Compound; Space group; System; Functional; Remark; Result
the reaction Mo(Cp)* + O* → Mo* + cyclo[CH(O)CHCHCHCH]* on Mo(321); -; -; r2SCAN+rVV10//rev-vdW-DF2; "the same calculation in rev-vdW-DF2 missed its lab check; only an estimate, as no saddle converged"; barrier height from the separately adsorbed reactants 2.61 eV
beta-Si₃N₄; -; C in an interstitial position, charge +3, spin 1/2, about Cs symmetry, nucleus: C with 3 N at 1.41 to 1.43 Å and 2 Si at 2.18 Å, part of the defect and with the most spin; HSE06; -; "smallest-magnitude principal value of the ¹³C hyperfine tensor 171 MHz; intermediate-magnitude principal value of the ¹³C hyperfine tensor 172 MHz; largest-magnitude principal value of the ¹³C hyperfine tensor 357 MHz; core contribution to A_iso(¹³C) -68.6 MHz"
N on O's site with added H near the interface of amorphous Al2O3 on amorphous InGaZnO4; -; 2.5 Å into the amorphous InGaZnO4 from interface 1; r²SCAN; "one site in one model; the passivant doesn't stay bonded at the defect; this method missed its lab check"; "r(O-H) at charge +4 0.982 Å; harmonic O-H bond-stretching frequency, q = +4 3438 cm-1; anharmonic O-H stretch wavenumber, charge state +4 3209 cm-1; harmonic O–D stretching frequency, charge state +4 2503 cm-1; O-D stretch frequency including anharmonicity, defect charge +4 2381 cm-1"
Si; Fd3̄m, #227; compression ∥ [111], all other σij = 0; r²SCAN; -; minimum Christoffel stiffness over all directions and polarizations (18% strain in compression) 13.5 GPa
initially bare wurtzite ZnO(10-10), after replacing 4.5 O per nm² by S; -; 1.34 nm² cell; r2SCAN+rVV10; -; ΔV_vac relative to the unmodified surface, referenced to the bulk-like potential in the slab interior 0.69 eV
gaseous AlCl2(NC4H8); -; name: dichloro(pyrrolidino)aluminium; binary-encounter-Bethe (BEB) theory on Hartree-Fock orbitals with an ωB97M-V threshold; not checked against measurements; "σ_ion (total, electron impact, 10 eV) 0.202 Å²; σ_ion (total, electron impact, 12 eV) 0.525 Å²; σ_ion (total, electron impact, 15 eV) 2.29 Å²; σ_ion (total, electron impact, 20 eV) 6.85 Å²; σ_ion (total, electron impact, 30 eV) 13.5 Å²; σ_ion (total, electron impact, 50 eV) 19.0 Å²"
non-crystalline In–Ga–Zn oxide with [In]:[Ga]:[Zn] = 10:1:1; -; "O atom (bonded to 3 In and 1 Zn; 3.58 Å from the defect) at an O vacancy (charge +2; the missing O was bonded to 3 In; nearest metals In at 2.1 Å, In at 2.3 Å, In at 2.5 Å, In at 2.9 Å and In at 3.4 Å)"; r²SCAN; "not checked against measurements; a learned potential made the glass; without the cell's charged background, about 0.2 eV higher per unit of positive charge; with the core hole its sign may differ"; "initial-state O 1s binding energy relative to the average for oxygen in the defect-free film 0.47 eV; O 1s BE shift (initial state only, same atom, defective minus pristine) -0.08 eV"
pristine α-Al₂O₃(0001); -; ordered monolayer of C6H6O (R-OH → RO* + H*, R = phenyl, H* on a surface anion); r2SCAN+rVV10 on rev-vdW-DF2 geometries; "not checked against measurements; a small difference, which magnifies errors"; "reaction energy per additional molecule as coverage goes from 2.56 to 3.41 nm⁻² (negative if favourable) -2.4 eV; reaction energy per additional molecule as coverage goes from 3.41 to 5.11 nm⁻² (negative if favourable) -1.5 eV"
CH₃CH₂NHCH₃* on Ru(0001); -; -; rev-vdW-DF2; this method missed its lab check on binding energies; "Gibbs free energy change on adsorption (harmonic) at 200 °C and 10 Pa -0.10 eV; Gibbs free energy change on adsorption (harmonic) at 300 °C and 10 Pa 0.17 eV; Gibbs free energy change on adsorption (harmonic) at 400 °C and 10 Pa 0.43 eV"
rutile TiO2 with 2 Al for Ti and 1 O vacancy in 8 formula units; -; lowest arrangement found, (110) film strained 50% of the way to the lattice of SnO2, space group P1; PBEsol; "not checked against measurements; its symmetry isn't settled"; "minimum Γ-point optical phonon wavenumber (23-atom cell, without LO/TO splitting) 16 cm-1; maximum optical phonon frequency at Γ (23-atom cell, LO–TO splitting neglected) 847 cm-1"
the gas-phase dissociation GaFBr2 → GaBr2 + F; -; -; PBE0-D3(BJ)//ωB97X-D3(BJ); not checked against measurements; energy required to break the bond at T = 0 K 4.93 eV
beta-Ga2O3; C2/m; Cl on O's site, threefold (two octahedral Ga neighbors) O site, charge +1, no free-carrier scattering, 1e20 defects/cm³; r2SCAN + T-matrix and Boltzmann transport; "this method missed its lab check on dopants that give free carriers; the defect's scattering is probably a little low"; "mean phonon-defect scattering rate τ⁻¹ at a frequency of 1.5 THz 0.92 ns⁻¹; mean phonon-defect scattering rate τ⁻¹ at a frequency of 2 THz 4.4 ns⁻¹; mean phonon-defect scattering rate τ⁻¹ at a frequency of 3 THz 42 ns⁻¹; mean phonon-defect scattering rate τ⁻¹ at a frequency of 4 THz 55 ns⁻¹; mean phonon-defect scattering rate τ⁻¹ at a frequency of 6 THz 66 ns⁻¹"
Nb₃Be₂; P4/mbm, #127; -; r2SCAN with spin–orbit coupling + Boltzmann transport; "the same calculation in r2SCAN missed its lab check; the mean free path is too short for Boltzmann transport to be reliable"; "electrical resistivity due to phonon scattering at 373 K, current along a 65.0 uOhm cm; electrical resistivity due to phonon scattering at 373 K, current along c 38.0 uOhm cm; ρph,avg at 373 K (average over directions) 52.5 uOhm cm"
WSi₂; I4/mmm, #139; free-standing 1.36 nm thick (110) film, [11̄0] transport, 6 ML slab, 300 K; PBEsol on rescaled r2SCAN geometries; not checked against measurements; "ballistic conductance per unit width at E − EF = -0.2 eV 7.47 G₀/nm; ballistic conductance per unit width at E − EF = -0.1 eV 7.87 G₀/nm; ballistic conductance per unit width at E − EF = +0.1 eV 8.26 G₀/nm; ballistic conductance per unit width at E − EF = +0.2 eV 8.38 G₀/nm"
pair of bare Mo(110) and, as its reference, amorphous SiO₂ with 4.1 OH/nm²; -; "initial uptake of TaCl5 after the inhibitor (dimethylamino)trimethylsilane (100 Pa; a layer with a one-molecule gap in each cell wherever it stays), under 10 Pa of precursor"; transition-state theory on optB88-vdW//r2SCAN+rVV10 (no better than guessing on published processes); "r2SCAN+rVV10 missed its lab check on sticking probabilities; first steps on ideal surfaces, not a film's selectivity; one patch of a glass that a learned potential made; the slab has a lower form; this approach missed its lab check on selectivity; uptake on Mo(110) may be too high"; lg of the substrate-to-substrate uptake rate ratio, Mo(110) divided by SiO₂, T = 250 °C 3.4
electron-induced cleavage of a free TaF₅(C₂H₄) molecule into neutral TaF₅, the C₂H₄⁺ fragment ion and 2 outgoing electrons; -; -; PBE0-D3(BJ)//ωB97X-D3(BJ); not checked against measurements; reaction threshold energy from thermochemistry at 0 K 10.61 eV
reactant complex of the gas-phase ligand exchange Si(CH3)3(N(CH3)2) + AlH3 → SiH(CH3)2(N(CH3)2) + AlH2(CH3); -; spin singlet; ωB97X-D3(BJ); -; "d(Al–C) for the bond formed by the reaction 3.43 Å; Mayer bond order (MBO) of the Al–C bond created during the reaction 0.00"
W substituting for one Co atom at a depth of 3.0 Å in Co/Si-terminated CoSi(100); -; -; BEEF-vdW on rescaled rev-vdW-DF2 geometries; the same calculation in rev-vdW-DF2 missed its lab check on pure metals; seg. energy (ref. like site at depth 4.3 Å, negative favors this site) -0.24 eV
Nb(110) with 0.8×10¹⁴ cm⁻² F adsorbed on the terrace; -; etch step *NbF2 + *F → NbF3(g) (the Nb is an adatom, and takes F from the terrace), 1.23 nm² supercell; rev-vdW-DF2//r2SCAN+rVV10; "not checked against measurements; the open-shell product is less sure"; Ea,overall (largest rise from any state to a later one, incl. desorption) 4.22 eV
interstitial H in amorphous In-Sn-Zn oxide (In:Sn:Zn = 3:1:2); -; 145-atom sample no. 1, Fermi level at the conduction band minimum, against ½H2; HSE06 (relaxed in HSE06); "a learned potential made the glass; the activation energy is too high, to judge by measurements"; formation energy of the most stable site plus percolation barrier for migration, charge +1 -0.06 eV
TiI₄ adsorbed on the Si/Ti termination of Ti₅Si₃(0001); -; -; r2SCAN+rVV10//rev-vdW-DF2; "the same calculation in rev-vdW-DF2 missed its lab check; run without spin, with rev-vdW-DF2's change with spin added; the program warned about an electronic state; some starts fell apart, so it may be short-lived"; "adsorption energy, with more negative values meaning stronger binding -3.75 eV; formation energy w.r.t. Ti(s) + HI(g) + H₂(g) -8.52 eV"
reduced-density amorphous InGaZnO₄ (ρ = 5.53 g cm⁻³); -; random atom, pristine; HSE06 ΔSCF on r2SCAN geometries; "not checked against measurements; a learned potential made the glass"; "average O 1s chemical shift for oxygen bonded to 1 In, 1 Ga and 1 Zn (10 sites, relative to the mean oxygen binding energy in the defect-free film) -0.14 eV; average O 1s chemical shift for oxygen bonded to 1 In, 1 Ga and 2 Zn (4 sites, relative to the mean oxygen binding energy in the defect-free film) 0.29 eV; site-averaged Zn 2p CLS (16 sites, site BE minus mean Zn BE in the defect-free film) 0.00 eV; Zn 2p core-level binding energy shift relative to the Zn average in the defect-free film (minimum over 16 sites) -0.39 eV; ΔBE(Zn 2p) relative to the Zn mean in the defect-free film (max of 16 sites) 0.35 eV; 1σ scatter in ΔEB(Zn 2p) over 16 sites 0.21 eV"
polar orthorhombic (Pca21) Hf0.5Zr0.5O2 with Al on 6.25% of the cation sites and compensating vacancies on 1.56% of the O sites; -; stress-free, one quasi-random Hf15Zr15Al2O63 cell, uniform polarization reversal through the tetragonal structure; HSE06 on r2SCAN+rVV10 geometries; the tetragonal structure is distorted; calculated energy gap (at the transition state) 5.18 eV
the reaction Si(CH3)(OCH(CH2N(CH3)2)(CH3))* → dmap* + SiCH3* on Ni(111); -; dmap: 1-dimethylamino-2-propoxide; harmonic transition-state theory on RPBE//rev-vdW-DF2; -; "log10 of the forward rate constant in s⁻¹ at 200 °C 2.4; log10 of the forward rate constant in s⁻¹ at 300 °C 4.3; log10 of the forward rate constant in s⁻¹ at 400 °C 5.6; log10 of the site-normalized backward rate constant in s⁻¹ at unit coverages, 300 °C 4.9"
amorphous In-Ga-O with In:Ga = 3:1; -; "O atom (bonded to 3 In and 1 Ga; 3.95 Å from the defect) at interstitial H (charge -1; as H on metal; nearest metals In at 1.8 Å, In at 1.9 Å, Ga at 3.1 Å, In at 3.2 Å and In at 3.4 Å)"; r²SCAN; "not checked against measurements; a learned potential made the glass; usually not the lowest form at this charge; includes a lasting rearrangement of the glass; without the cell's charged background, about 0.2 eV higher per unit of positive charge; with the core hole its sign may differ"; "initial-state O 1s binding energy relative to the average for oxygen in the defect-free film 0.05 eV; O 1s BE shift (initial state only, same atom, defective minus pristine) -0.26 eV"
gaseous InCl3(AsH3); -; name: (arsine)trichloroindium; ωB97X-D3(BJ); -; "E_ZPE 0.768 eV; minimum harmonic frequency ω_min 36 cm-1; highest vibrational frequency in the harmonic approximation 2368 cm-1"
gaseous Ta(NH2)3; -; name: triamidotantalum; r2SCAN-D4//ωB97X-D3(BJ); -; triplet energy relative to the singlet (without ZPE) 0.06 eV
the gas-phase reaction GaMe3 + HF → GaMe2F + CH4; -; -; ωB97M-V//PBE0-D3(BJ); -; "ΔH(298 K) of reaction -123.7 kJ mol⁻¹; reaction Gibbs free energy at 298 K and 1 bar -123 kJ mol⁻¹; reaction Gibbs free energy at 500 K and 1 bar -123 kJ mol⁻¹; reaction Gibbs free energy at 700 K and 1 bar -122 kJ mol⁻¹"
diamond-cubic Ge; Fd3̄m, #227; K at a substitutional site; G0W0 from r2SCAN + r2SCAN relaxation energies; "an unsure finite-size correction; a charge may not be stable; not converged with the cell's size; spin-orbit coupling matters here, and is left out; not checked against measurements"; "(−1/−2) double acceptor level above the valence band 0.65 eV; (−2/−3) triple acceptor level above the valence band 0.82 eV"
YCu₂Si₂; I4/mmm, #139; -; RPBE; not checked against measurements; "square of the intraband plasma energy along the a axis 23.3 eV²; square of the intraband plasma energy along the c axis 23.4 eV²"
gas-phase dissociative ionization e⁻ + InBr3(thf) → InBr2(thf)⁺ + Br + 2 e⁻; -; thf: tetrahydrofuran; B2GP-PLYP-D3(BJ)//ωB97X-D3(BJ); not checked against measurements; reaction threshold energy from thermochemistry at 0 K 9.99 eV
polar orthorhombic (Pca21) Hf0.5Zr0.5O2 with Ca on 3.12% of the cation sites and compensating vacancies on 1.56% of the O sites; -; clamped to the polar phase's (001) plane at +3% biaxial strain, in its own lowest orientation, one quasi-random Zr16Hf15CaO63 cell; r2SCAN+rVV10; not checked against measurements; relative energy with respect to the ferroelectric Pca2_1 film -26.0 meV per formula unit